Interstitial Mg atom at an edge-type threading dislocation (a-type) in GaN [P63mc] (Burgers vector 1/3⟨11-20⟩, line along [0001], glide plane (1-100), core structure: 8 ring, one defect per 10.4 Å of line) was studied in DFT-r2SCAN, where its dNN(Mg) at the dislocation core, q = +1 equals 2.02 angstrom, its Loewdin partial charge of the magnesium atom at the dislocation core, for overall defect charge +1 equals 1.61 e, its local magnetic moment of Mg at the dislocation core, charge state +1 (Hirshfeld partitioning) equals 0.11 μ_B, its lowest-energy site to core center distance (q = +1) equals 1.4 angstrom and its excess Voronoi volume of its most stable site in the clean dislocation core, for charge state +1 equals 11.1 %.